[G₀W₀@HSE06] BaLa2PtO5 (#127): smallest direct quasiparticle gap from G0W0 on top of HSE06 = 4.50 eV, minimum direct gap minus fundamental gap (G0W0 on HSE06) = 0.25 eV
[G₀W₀@HSE06] Cd5OS4 (#119): smallest direct quasiparticle gap from G0W0 on top of HSE06 = 2.30 eV, minimum direct gap minus fundamental gap (G0W0 on HSE06) = 0.00 eV
[G₀W₀@HSE06] Cd4TeSe3 (#25): smallest direct quasiparticle gap from G0W0 on top of HSE06 = 1.68 eV, minimum direct gap minus fundamental gap (G0W0 on HSE06) = 0.00 eV
[G₀W₀@HSE06] chalcopyrite magnesium germanium diarsenide: smallest direct quasiparticle gap from G0W0 on top of HSE06 = 1.85 eV, minimum direct gap minus fundamental gap (G0W0 on HSE06) = 0.00 eV
[G₀W₀@HSE06] Mg2SnSiP4 (#82): smallest direct quasiparticle gap from G0W0 on top of HSE06 = 2.77 eV, minimum direct gap minus fundamental gap (G0W0 on HSE06) = 0.00 eV
[G₀W₀@HSE06] Sn5S6 (#12): smallest direct quasiparticle gap from G0W0 on top of HSE06 = 1.29 eV, minimum direct gap minus fundamental gap (G0W0 on HSE06) = 0.22 eV
[G₀W₀@HSE06] Al2SbAs (#115): smallest direct quasiparticle gap from G0W0 on top of HSE06 = 1.73 eV, minimum direct gap minus fundamental gap (G0W0 on HSE06) = 0.00 eV
[G₀W₀@HSE06] distorted-rutile niobium(IV) oxide (#88): smallest direct quasiparticle gap from G0W0 on top of HSE06 = 1.93 eV, minimum direct gap minus fundamental gap (G0W0 on HSE06) = 0.15 eV
[G₀W₀@HSE06] In4SnO7 (#31): smallest direct quasiparticle gap from G0W0 on top of HSE06 = 3.77 eV, minimum direct gap minus fundamental gap (G0W0 on HSE06) = 0.80 eV
[G₀W₀@HSE06] AlSiCN (P3m1): smallest direct quasiparticle gap from G0W0 on top of HSE06 = 6.08 eV, minimum direct gap minus fundamental gap (G0W0 on HSE06) = 0.90 eV
[G₀W₀@HSE06] rock-salt MgS (Fm-3m): smallest direct quasiparticle gap from G0W0 on top of HSE06 = 5.84 eV, minimum direct gap minus fundamental gap (G0W0 on HSE06) = 0.88 eV
[G₀W₀@HSE06] Be2TeSe (#115): smallest direct quasiparticle gap from G0W0 on top of HSE06 = 3.38 eV, minimum direct gap minus fundamental gap (G0W0 on HSE06) = 0.00 eV